Mg2Ni3Si (space group R-3m), r2SCAN structure
functional: HSE06
product ρλ of resistivity and mean free path (constant mean free path, along a): 29.0 ×10⁻¹⁶ Ω m²
product ρλ of resistivity and mean free path (constant mean free path, along c): 8.79 ×10⁻¹⁶ Ω m²
product ρλ of resistivity and mean free path (constant mean free path, from the conductivity's mean over directions): 16.4 ×10⁻¹⁶ Ω m²

amorphous Ga2O3 (a-Ga2O3), O atom (neighbours Ga at 1.88 Å (which has 5 O), Ga at 1.89 Å (5 O), Ga at 1.91 Å (5 O)), pristine, quenched model 4, 1 eV broadening, energies calibrated against the measured ZnO peak
functional: r2SCAN with a full core hole
remark: not checked against measurements; a learned potential made the glass
peak cross-section of the O K-edge absorption (1st of 2 peaks): 1.20 Mb
peak cross-section of the O K-edge absorption (2nd of 2 peaks): 1.08 Mb